First-principles data

* the reaction CH3CH(CH2)CH3* → CH3C(CH2)CH3* + H* on Al/Rh-terminated RhAl(110): r2SCAN+rVV10//rev-vdW-DF2 (remark: not checked against measurements) ΔE_r (each adsorbed species calculated separately) -0.52 eV
* formation of Al(N(CH3)2)2* and F* from Al(N(CH3)2)2F* on the RuAl(100) slab terminated by Al atoms: RPBE//rev-vdW-DF2 (remark: this method puts whole depositions too far uphill) ΔE_r (each adsorbed species calculated separately) 0.70 eV
* reaction Al(CH3)3Cl* + TiCpCl2* → Ti(CH3)CpCl2* + Al(CH3)2Cl* on Al-terminated γ-TiAl(110): RPBE//rev-vdW-DF2 (remark: this method puts whole depositions too far uphill; may include the slab's own magnetism) ΔE_r (each adsorbed species calculated separately) 0.59 eV
* α-cristobalite SiO2(101) with 4.9 single silanols per nm², reaction O-Hf(C5H5)(NMe2)2* + OH → O-Hf(C5H5)(NMe2)(OH)* + NMe2 (ligand's substitution by a radical; following O-H* + HfCp(NMe2)3 → O-Hf(C5H5)(NMe2)2* + HNMe2; the grafted Hf is bonded to one O of the surface), 1.63 nm² cell: RPBE//r2SCAN+rVV10 (remark: not checked against measurements) reaction energy from separated reactants to separated products -2.14 eV
* reaction H2O* + I* → HI* + OH* on the Mo(111) surface: rev-vdW-DF2 (remark: not checked against measurements) ΔE_r (each adsorbed species calculated separately) 1.36 eV
* reaction C2H2* → 2 CH* on Mo/Si-terminated tetragonal MoSi2(110): RPBE//rev-vdW-DF2 (remark: not checked against measurements) ΔE_r (each adsorbed species calculated separately) -0.66 eV
* IrF4(a) → IrF3(a) + F(a) on the Ir(111) facet: r2SCAN+rVV10//rev-vdW-DF2 (remark: this method puts whole depositions too far uphill) ΔE_r (each adsorbed species calculated separately) -0.58 eV
* cyclo[CH2CH2CH2CH2CH2CH]* → cyclo[CH2CH2CH2CH2CHCH]* + H* on N/Ti-terminated TiN(100): optB88-vdW//rev-vdW-DF2 (remark: not checked against measurements) ΔE_r (each adsorbed species calculated separately) 0.57 eV